{"compound": "Mo(CH2CHCH2)Cp(CO)2 adsorbed on Mo(321) precovered with 10.8 O per nm²", "system": "in-plane cell area 1.67 nm²", "method": "rev-vdW-DF2", "remark": "this method missed its lab check on clean surfaces; an adsorbed state may be short-lived; it may split as it lands", "energy of adsorption (negative = exothermic) [eV]": -0.84}
{"compound": "ZrCl4 on AlN(0001) carrying F at a 3:4 ratio to the top Al atoms", "system": "coverage 1.00 × 10¹⁴ cm⁻², molecular state", "method": "ωB97M-V//r²SCAN+rVV10", "remark": "not checked against measurements; the slab has an unscreened polarization field; a bond of the surface opens", "adsorption energy, defined as E(adsorbate/surface) − E(surface) − E(free adsorbate) [eV]": -3.40}
{"compound": "HCl adsorbed on a silicon-terminated Mo3Si(110) slab precovered with 8.9 carbon atoms per nm²", "system": "in-plane cell area 1.35 nm²", "method": "optB88-vdW//rev-vdW-DF2", "remark": "the same calculation in rev-vdW-DF2 missed its lab check on clean surfaces; the surface itself rearranges; may include a further rebuilding of the surface", "energy of adsorption (negative = exothermic) [eV]": -0.35, "adsorption energy penalty vs. the clean surface (positive = weaker binding) [eV]": -0.05}
{"compound": "aniline adsorbed on hydroxylated α-Al2O3(1-102), with 4.1 terminal OH and 4.1 bridging OH per nm²", "system": "coverage 0.82 × 10¹⁴ cm⁻², molecular state", "method": "RPBE-D3//r²SCAN+rVV10", "remark": "not checked against measurements", "adsorption energy, defined as E(adsorbate/surface) − E(surface) − E(free adsorbate) [eV]": -1.87}
{"compound": "acetic acid adsorbed on hydroxylated monoclinic ZrO2(-111), with 2.3 terminal OH, 2.3 bridging OH and 2.3 H2O per nm²", "system": "coverage 0.75 per nm², intact", "method": "HSE06-D3//r²SCAN+rVV10", "remark": "not checked against measurements; at best metastable, as a reacted form is lower in r2SCAN+rVV10", "adsorption energy, defined as E(adsorbate/surface) − E(surface) − E(free adsorbate) [eV]": -1.42}
{"compound": "W(CO)6 adsorbed on α-cristobalite SiO2(101) with 4.9 Si-CH3 per nm²", "system": "coverage 0.61 × 10¹⁴ cm⁻², molecular state", "method": "r²SCAN+rVV10", "remark": "not checked against measurements", "adsorption energy, defined as E(adsorbate/surface) − E(surface) − E(free adsorbate) [eV]": -0.39}
{"compound": "acetylacetone (enol) adsorbed on Si(111), with one F on each top Si atom", "system": "coverage 0.87 × 10¹⁴ cm⁻², molecular state", "method": "ωB97M-V//r²SCAN+rVV10", "remark": "not checked against measurements; an idealized termination", "adsorption energy, defined as E(adsorbate/surface) − E(surface) − E(free adsorbate) [eV]": -0.39}
{"compound": "Si2H6 adsorbed on Si-terminated IrSi(011) (axes b < a < c) precovered with 8.9 Cl per nm²", "system": "in-plane cell area 1.57 nm²", "method": "RPBE//rev-vdW-DF2", "remark": "the same calculation in rev-vdW-DF2 missed its lab check on clean surfaces", "energy of adsorption (negative = exothermic) [eV]": 0.17}
{"compound": "Pt(MeCp)Me3 adsorbed on Ge(100)-(2×1), with one Cl on each dimer atom", "system": "coverage 0.78 × 10¹⁴ cm⁻², molecular state", "method": "ωB97M-V//r²SCAN+rVV10", "remark": "not checked against measurements", "adsorption energy, defined as E(adsorbate/surface) − E(surface) − E(free adsorbate) [eV]": -0.56}
{"compound": "Si3H8 adsorbed on Ni/Si-terminated NiSi(111) precovered with 6.9 Cl per nm²", "system": "1.16 nm² cell", "method": "RPBE//rev-vdW-DF2", "remark": "the same calculation in rev-vdW-DF2 missed its lab check on clean surfaces; an adsorbed state may be short-lived", "energy of adsorption (negative = exothermic) [eV]": 0.64}
{"compound": "SiMe3(NHSiMe3) adsorbed on bare β-Si3N4(0001)", "system": "coverage 0.67 × 10¹⁴ cm⁻², molecular state", "method": "RPBE-D3//r²SCAN+rVV10", "remark": "not checked against measurements; the surface is metastable, as it has a lower form; at best metastable, as a reacted form is lower in r2SCAN+rVV10", "adsorption energy, defined as E(adsorbate/surface) − E(surface) − E(free adsorbate) [eV]": -1.75}
{"compound": "CoCl2 adsorbed on the CH3-precovered Si-terminated CoSi2(111) surface (5.4 CH3/nm²)", "system": "in-plane cell area 1.12 nm²", "method": "RPBE//rev-vdW-DF2", "remark": "the same calculation in rev-vdW-DF2 missed its lab check on clean surfaces; the surface itself rearranges; the layer rearranges into a lower form than its reference", "energy of adsorption (negative = exothermic) [eV]": -2.53, "adsorption energy penalty vs. the clean surface (positive = weaker binding) [eV]": -0.16}